Calculated properties

formula & system & theory & remark & C_Q(¹⁷O) [MHz] & η (EFG) \\
\hline
low-density amorphous InGaZnO₄ (4.75 g/cm³) & O atom (bonded to 2 Ga and 1 Zn; 2.78 Å from the defect) at interstitial H (charge +1; as a hydroxyl; nearest metals Zn at 2.4 Å, Ga at 2.5 Å, Ga at 2.6 Å, In at 2.8 Å and In at 3.0 Å) & r²SCAN & such values missed their lab check; a learned potential made the glass; includes a lasting rearrangement of the glass & 5.26 & 0.54 \\